1. the reaction Ru(CH2CHCHCH2)(PhEt)* → Ru(CH2CHCHCH2)* + PhEt* on Ru(10-11), PhEt: ethylbenzene: rev-vdW-DF2 (remark: the barrier may be too low, as DFT didn't follow the whole path; the barrier may be far too high, as the path may not begin at the reactant's lowest pose) length of the breaking Ru-C bond in the transition state 2.71 Å, rigid-slab imaginary frequency at the first-order saddle point, given as a positive number 12 1/cm, net Bader charge on the adsorbate in the activated complex -0.77 e, ΔZPE‡ (forward) 0.00 eV